First-principles data

With HSE06, on the structure from r2SCAN, we obtain for TiSn9O20 [C2/m] an electronic permittivity in HSE06 of 4.09. With HSE06, on the structure from r2SCAN, we obtain for AlSnF5 [C2/m] an electronic permittivity in HSE06 of 2.45. With HSE06, on the structure from r2SCAN, we obtain for Gd2Po4O11 [C2/c] an electronic permittivity in HSE06 of 5.58. With HSE06, on the structure from r2SCAN, we obtain for calcium metaniobate [Pbcn] an electronic permittivity in HSE06 of 4.12. With HSE06, on the structure from r2SCAN, we obtain for Cs2AuPO4 [C2/m] an electronic permittivity in HSE06 of 2.49.